Calculated properties

diffusion of the pair of substitutional Ge and a vacancy on Si sites along the Σ19 (331)[1-10] symmetric tilt grain boundary in diamond-cubic Si (charge 0) was studied in DD-PBE0 (remark: not checked against measurements; not relaxed in its magnetic state; its electronic state is unsure), where its segregation energy ΔE_seg measured from the same defect in the bulk Si lattice (negative = attractive) equals -0.99 eV.